Calculated properties

C2H6/bixbyite-In2O3(111) (clean surface), adsorbed without dissociation, 0.56/nm²
functional: r²SCAN+rVV10
shortest nonbonded H···In distance between adsorbate H and surface In: 2.65 Å
largest change in d(C–H) from the free to the adsorbed molecule: 0.007 Å
maximum adsorption-induced C–C bond length change: -0.001 Å